Calculated properties

r2SCAN meta-GGA gives the (10-10) surface of Sr2Mg6Sn3 (space group P-62m) (7.5 Å film) a work function of 3.46 eV.
HSE06 hybrid DFT predicts that the (10$\bar{1}$1) facet of Ti$_6$Ni$_7$ (space group #166) (4.0 Å film) has a work function of 4.01 eV.
HSE06 hybrid DFT gives ordered PbS$_{0.625}$Se$_{0.375}$ (space group #8) (remark: doubtful: it includes the strain energy of another functional's geometry) an enthalpy of formation of -0.58 eV/atom.
DFT (PBEsol) gives the (010) facet of PtNi$_2$Cu$_3$ (space group #8) (6.5 Å film) a net spin moment of 0.15 μB/atom.
r2SCAN meta-GGA gives W$_2$IrRh$_3$Al$_2$ (space group #107) a ρ$_{calc}$ of 13.72 g/cc, an avg. NN distance r$_{NN}$ of 2.604 Å, an a of 3.998 Å, a cell parameter along the c axis of 13.97 Å, a mean interatomic distance between rhodium and its 12 nearest neighbouring atoms of 2.713 Å and a mean interatomic distance between iridium and its 12 nearest neighbouring atoms of 2.714 Å.
PET-MAD-S 1.6 (machine-learned potential) predicts that the (11$\bar{2}$0) facet of Cd$_3$Zn$_2$SeTe$_4$ (space group #160) (8.8 Å film) has a specific surface energy of 0.29 J/m^2.
r2SCAN+D3(BJ)-ATM predicts that the (100) surface of K2PtAs2 (space group Cmcm) (12.6 Å film) has a CBM depth below vacuum of 2.11 eV.
GAM gives Pb substituting for Cu (site 1 of 2) in kesterite Cu2ZnGeS4 (space group I-4) (1 in 8) a substitution energy of 1.98 eV.
HSE06 hybrid DFT gives S substituting for As (site 1 of 2) in Al8P3As2Sb3 (space group Cm) (1 in 4) a calculated max. energy gap near E$_F$ of 0.723 eV and a calculated gap between the highest occupied and lowest unoccupied levels of 0.000 eV.
EV93 predicts that HgSbP (space group #156) has a density of electronic states g(E) within roughly 0.2 eV on either side of the Fermi level of 0.294 states/eV per atom and a Fermi velocity averaged over the Fermi surface of 9.209 10⁵ m/s.
r2SCAN meta-GGA gives the As$_\text{Se}$ defect (4-fold site) in CuBSe$_2$ (space group #12) (1 in 16) an a of 10.05 Å, a lattice parameter b of 7.287 Å, a cell parameter along the c axis of 4.093 Å, a mean dopant–neighbour distance over the 2 closest atoms of 2.080 Å and a volume change per atom of 0.283 %.
r2SCAN meta-GGA gives a neutral S vacancy (next to 1 Pb and 5 Sn) in PbSn4S5 (space group I4) (30-atom cell, from the pure elements) (remark: doubtful: the cells may differ in a second way, such as a distortion that only some of them made, so their differences needn't come from the stated change) a formation enthalpy of 1.75 eV.
DFT (PBEsol) gives a neutral Sr vacancy in Sr2Pd4Ga3Al (space group P-4m2) (40-atom cell, from the pure elements) (remark: doubtful) a formation enthalpy of 3.19 eV.
vdW-DF2 gives Sc$_4$BiAs$_2$ (space group #11) a density of electronic states g(E) within roughly 0.4 eV on either side of the Fermi level of 0.684 states/eV per atom.
r2SCAN+SOC predicts that Zr2AgAl2 (space group P4/mbm) (remark: doubtful: it includes the strain energy of another functional's geometry) has an enthalpy of formation of -0.41 eV/atom.
DFT (PBEsol) gives a (11$\bar{2}$0) surface slab of CoCuSn$_4$ (about 9 Å thick ({110} on the underlying cubic axes), with In for the outermost Sn) an avg. NN distance r$_{NN}$ of 2.603 Å, a thickness between the outermost atoms of 6.822 Å and a nearest-neighbour separation between a substitutional atom and the host film of 2.594 Å.